First-principles data

According to HSE06, N on P's site next to P on In's site in zinc-blende InP [F-43m] (charge +1, spin 1/2, about C3v symmetry, nucleus: In with 1 N at 2.21 Å and 3 P at 2.56 to 2.58 Å, 2.21 Å from the atom with the most spin, mean of 3 alike) (remark: this charge is never the stable one; the isotropic part lacks core polarization) has a principal ¹¹⁵In hyperfine value (smallest in size) of -159 MHz, a principal ¹¹⁵In hyperfine value (middle in size) of -164 MHz and a principal ¹¹⁵In hyperfine value (largest in size) of -174 MHz.
At the HSE06 level, Cr at the In position (Cr_In) in bixbyite In2O3 (charge +2, spin 1/2, on the In site with 6 O at a mean 2.19 Å, about C2 symmetry, nucleus: In with 6 O at 2.16 to 2.33 Å, 3.73 Å from the atom with the most spin, mean of 2 alike) (remark: the isotropic part lacks core polarization) shows a principal ¹¹⁵In hyperfine value (smallest in size) of 14.4 MHz, a principal ¹¹⁵In hyperfine value (middle in size) of 14.6 MHz and a principal ¹¹⁵In hyperfine value (largest in size) of 16.5 MHz.
At the HSE06 level, a complex of In at the Zn position and Cu at the Zn position (In_Zn–Cu_Zn) in zincite (ZnO) (charge +1, spin 1/2, about C1 symmetry, nucleus: In with 4 O at 2.03 to 2.06 Å, part of the defect, 3.39 Å from the atom with the most spin) (remark: rough, as it's sensitive to the k-mesh; the isotropic part lacks core polarization) shows a principal ¹¹⁵In hyperfine value (smallest in size) of -0.76 MHz, a principal ¹¹⁵In hyperfine value (middle in size) of -1.77 MHz and a principal ¹¹⁵In hyperfine value (largest in size) of -2.15 MHz.
At the HSE06 level, a complex of a Cr interstitial and In at a substitutional site (Cr_i–In_Si) in diamond cubic Si [Fd-3m] (charge 0, spin 5/2, about C3v symmetry, nucleus: In with 4 Si at 2.45 to 2.60 Å and 1 Cr at 2.64 Å, part of the defect, 2.64 Å from the atom with the most spin) (remark: rough, as it's sensitive to the k-mesh; the isotropic part lacks core polarization) shows a principal ¹¹⁵In hyperfine value (smallest in size) of -19.0 MHz, a principal ¹¹⁵In hyperfine value (middle in size) of -19.0 MHz and a principal ¹¹⁵In hyperfine value (largest in size) of -26.3 MHz.